Simulation summary

optB86b-vdW on r2SCAN geometries run on MoSi2 in I4/mmm, Ca migration by the vacancy mechanism, on Si's site, paired with a vacancy of Si, rich limits set by the pure elements or spontaneous vacancies, ignoring other compounds (remark: the same calculation in r2SCAN missed its lab check; may not be converged with the cell's size; diffusion in real samples may be far faster) finished: activation energy of diffusion with equilibrium vacancies (Mo-rich) = 1.90 eV, activation energy of diffusion with equilibrium vacancies (Si-rich) = 2.59 eV
r2SCAN+rVV10//rev-vdW-DF2 run on reaction Zr(N(CH3)2)4(g) + 3/2 [AlI3]2(g) + 5/2 H2(g) → ZrAl3(s) + 4 CH3NCH2(g) + 9 HI(g) (remark: this method missed its lab check, putting depositions too far uphill) finished: electronic reaction energy = 15.28 eV, reaction free energy with each gas at 1 bar (200 °C) = 8.89 eV, reaction free energy with each gas at 1 bar (300 °C) = 7.76 eV, reaction free energy with each gas at 1 bar (400 °C) = 6.64 eV
r²SCAN run on amorphous In-Ga-Zn oxide (In:Ga:Zn = 2:1:1), In atom (bonded to 5 O; 3.23 Å from the defect) at an O vacancy with one H 2.3 Å away (charge -1; as H on metal; the missing O was bonded to 1 In and 2 Ga; the metals nearest to the vacant site are Ga at 1.7 Å, In at 1.7 Å, Ga at 2.2 Å, Zn at 3.2 Å and In at 3.2 Å) (remark: not checked against measurements; a learned potential made the glass; it may ionize in a larger cell; metals trap two of the electrons, and in HSE06 such forms are almost never as stable as charge +1; without the cell's charged background, about 0.2 eV higher per unit of positive charge; with the core hole its sign may differ) finished: initial-state In 1s binding-energy shift (relative to its element's mean in the defect-free film) = 0.12 eV, initial-state In 1s binding-energy shift (relative to the same atom without the defect) = -0.04 eV
HSE06 on r2SCAN geometries run on amorphous In-Ga-Zn oxide (In:Ga:Zn = 2:3:1), O atom (bonded to 1 In and 2 Ga; 2.30 Å from the defect) at interstitial H (charge +1; as a hydroxyl; nearest metals Ga at 2.4 Å, In at 2.5 Å, Ga at 2.5 Å, Ga at 2.8 Å and Ga at 3.0 Å) (remark: such values missed their lab check; a learned potential made the glass; includes a lasting rearrangement of the glass) finished: quadrupole coupling C_Q of ¹⁷O = 5.54 MHz
r2SCAN+rVV10 run on a free-standing (001) film of 6 cation layers cut from antipolar orthorhombic (Pbca) Hf0.5Zr0.5O2, indexed on a 10.0 × 5.2 × 5.1 Å cell, Hf and Zr in alternate planes, at +1.5% biaxial strain, bare (remark: not checked against measurements; it may have no barrier to the lower form; only metastable) finished: surface stress along the cell's 5.32 Å edge (positive if tensile) = 0.20 N/m, surface stress perpendicular to the cell's 5.32 Å edge (positive if tensile) = -3.23 N/m, magnitude of the shear surface stress along the cell's 5.32 Å edge = 0.01 N/m
r²SCAN run on AlFe in #221, stretched along [111], otherwise unconstrained (remark: a lower, probably false magnetic state was set aside; run without spin, though a magnetic state lies lower at the highest stress; past the first instability in r2SCAN) finished: volume change (at 32.5% tensile strain) = 16.9 %
r2SCAN+rVV10 run on Ge(100)(2×1)-I, one I atop each dimer atom, etch step (*Ge)2(*GeI)GeI + I(g) → (*Ge)2GeI2 + *GeI• (I• breaking the Ge-Ge dimer bond), 1.28 nm² supercell (remark: not checked against measurements; without the halogen atom's spin-orbit coupling) finished: adsorption energy before reaction (negative if bound) = -0.58 eV
GGA-PBEsol run on an SnS-type monolayer of Sn2SeTe (Sn and Se above, Sn and Te below), in a form with no polar shift, on its own relaxed lattice (remark: not checked against measurements) finished: energy relative to the polar form = 9.53 meV per 4-atom cell